Simulation summary

monoclinic K₂YBiTe₄ [P2/m] was studied in r²SCAN, where its average nearest-neighbor distance at the 6-coordinate K site equals 3.532 Å.

Within r²SCAN, monoclinic KNaZnS₂ [C2/c] is found to have an average nearest-neighbor distance at the 6-coordinate K site of 3.353 Å.